Computed values

## RbHg2InTe4 [I222], neutral Hg-on-In antisite, 32-atom cell
HSE06 results
remark: doubtful
total spin magnetic moment of the cell: 1 μ_B

## CBiO3, neutral C vacancy in a sheet, 40-atom host supercell
LDA results
total spin magnetic moment of the cell: 4 μ_B
largest atomic spin magnetic moment: 0.847 μ_B

## delafossite CuScO2 [R-3m], substitutional Pb impurity at the Sc site, site fraction 1/13
HLE17 results
total spin magnetic moment of the cell: 0.955 μ_B
largest atomic spin magnetic moment: 0.178 μ_B

## orthorhombic SnHgAg2S2Se2 [Fmm2], substitutional As impurity at the S site, 25% As doping
HSE06 results
remark: doubtful
total spin magnetic moment of the cell: 0.000 μ_B
largest atomic spin magnetic moment: 0.000 μ_B